{"formula": "YReSi", "sg": "Pnma", "case": "(102) surface", "xc": "r²SCAN", "surface formation energy [J m⁻²]": 1.70}